First-principles data

* ZnHf2N (P63/mmc, no. 194): DFT-r2SCAN ρλ product along the least favorable axis 33.3 ×10⁻¹⁶ Ω m²